Simulation summary

formula, case, theory, remark, result
tetragonal CdGeAs₂(110) deposited on tetragonal MgSiAs₂(110), -, r2SCAN+rVV10 with HSE06 band edges, this method missed its lab check, valence band lineup (film measured from the substrate) 0.62 eV; conduction band lineup (film measured from the substrate) -0.69 eV
In0.375Al0.375Ga0.25As/GaAs0.3125Sb0.6875 on InP(110), -, HSE06 + spin-orbit coupling, -, conduction band lineup (second layer measured from the first layer) 0.313 eV; valence band lineup (first layer measured from the second layer) -0.748 eV; theoretical E_g(first layer) 1.128 eV; theoretical E_g(second layer) 0.693 eV
film of monoclinic TaAs₂(100) on trigonal SnSe₂(0001), -, r2SCAN+rVV10 with HSE06 band edges, this method failed a lab check: a barrier's change between two metals on one substrate, n-type SBH 0.13 eV; p-type SBH 1.14 eV
monoclinic Ta₂Te₃(20-1)/hexagonal Hf(10-10) interface, -, r2SCAN+rVV10, -, work of separation per unit area 1.75 J/m^2; smallest cross-interface atomic separation 2.79 Å; contact potential difference Φ(film) − Φ(substrate) 0.89 eV
Zn0.375Mg0.625S0.5625Te0.4375/ZnS0.1875Te0.8125 on InP(001), -, HSE06 + spin-orbit coupling, -, conduction band lineup (second layer measured from the first layer) 0.102 eV; valence band lineup (first layer measured from the second layer) -0.725 eV; theoretical E_g(first layer) 2.492 eV; theoretical E_g(second layer) 1.869 eV
TiAl on H-terminated diamond(110), -, r2SCAN with HSE06 band edges, this method failed its lab check, n-type SBH 4.89 eV; p-type SBH 0.41 eV
NiB on 4H-SiC(000-1), -, r2SCAN with HSE06 band edges, this method failed its lab check, n-type SBH 1.21 eV; p-type SBH 1.92 eV
W₂B on an O-terminated diamond(001) substrate, -, r2SCAN with HSE06 band edges, this method failed its lab check, n-type SBH 2.74 eV; p-type SBH 2.55 eV
"Y₅Si₃ on a Si(001) substrate, with interfacial Pd", -, r2SCAN with HSE06 band edges, this method failed its lab check, n-type SBH 0.17 eV; p-type SBH 0.95 eV
Pm-3m Ti3InN(100) on Fm-3m SrO(100), -, r2SCAN+rVV10, this method failed a lab check: work of separation, work of separation per unit area 1.12 J/m^2
TaB on a N-terminated diamond(001) substrate, -, r2SCAN meta-GGA, -, energy per unit interface area 3.27 J/m^2
GaSe(0001) [P6₃/mmc] deposited on rhombohedral NaTlO₂(10-11), -, r2SCAN+rVV10 with HSE06 band edges, -, valence band lineup (film measured from the substrate) 0.49 eV; conduction band lineup (film measured from the substrate) 0.46 eV
"C49-TiSi₂(010)/Si(001):Al_Si, interface site", 1.69 x 10^14 cm^-2, r2SCAN meta-GGA, a nearly equal site gives another shift; an idealized interface; this method failed its lab check, ΔΦ_Bn (doped − undoped) 0.20 eV
YPt3 on β-Ga2O3(100), -, r2SCAN meta-GGA, -, energy per unit interface area -0.29 J/m^2
Pt3Sn(111) on TiO2(101) (rutile structure), -, r2SCAN+rVV10, this method failed a lab check: a work of adhesion's change between two substrates, interface separation energy 0.87 J/m^2; work of adhesion (lesser of the work of separation and twice the metal surface energy) 0.87 J/m^2; θ_c 119 deg
"zinc-blende AlSb(110) deposited on tetragonal AgInSe₂(110), lattice match 4", -, HSE06 hybrid DFT, this method missed its lab check, valence band lineup (film measured from the substrate) 0.94 eV; conduction band lineup (film measured from the substrate) 1.61 eV